DFT results

Nb8Pd intermetallic, thin (001)-oriented layer, roughly 14 Å in thickness, a {110} face of the cubic parent, outermost niobium substituted with zirconium by HISS+SOC -> average DOS within approximately ±0.2 eV of the Fermi level 1.105 states/eV per atom
Bi2S2Te (R3m), 2D slab, 1-layer by HSE06+D3 (remark: doubtful) -> ionization potential (IP) 6.7 eV
CoOsF6 (R-3) by PBEsol -> K0 17 GPa
CdZn5Se3Te3 (Cm), substitutional S impurity at the Se site (S_Se) (site 2 of 3), substitution level 1/9 by r²SCAN+D3(BJ) -> calculated largest eigenvalue gap in the neighborhood of the Fermi level 1.455 eV, calculated highest occupied to lowest unoccupied eigenvalue gap 1.455 eV
cerium phosphide (CeP2) (P2_1/c) by PBEsol+SOC -> average DOS within approximately ±0.4 eV of the Fermi level 2.061 states/eV per atom, highest spin moment of any atom 0.209 Bohr magnetons, largest absolute orbital contribution to an atom's magnetic moment 0.157 Bohr magnetons
Hf3S4Te2 (P3m1), substitutional Zr impurity at the Hf site (Zr_Hf) (site 2 of 3), substitution level 1/12 by r²SCAN+D3(BJ)-ATM -> energy of substitution 0.0 eV
Sc3VRu4 intermetallic (P4/mmm), (110) slab, 6.6-Å-thick slab by PBEsol -> work function φ 4.3 eV
lanthanum gold antimonide (LaAu4Sb) (F-43m), neutral missing La atom (v_La), calculated in a cell of 24 atoms by r2SCAN -> average DOS within approximately ±0.4 eV of the Fermi level 0.358 states/eV per atom
GaAl2BN4 (I-4) by PET-MAD-S 1.6+D3(BJ) (machine-learned potential) -> E_form -1.2 eV per atom
CsHBr2 (I4/mcm) by HSE06 -> mean atomic volume 36 Å3/atom
strontium indium oxide (Sr3InO) (Pm-3m), neutral missing Sr atom (v_Sr), 40-site supercell, all Δμ = 0 relative to the elemental phases by PBEsol (remark: doubtful) -> formation energy 1.7 eV
TiNi7 (Fm-3m), Hf substituting for Ti, 1 in 4 by SevenNet-l3i5 (machine-learned potential) -> energy of substitution -0.1 eV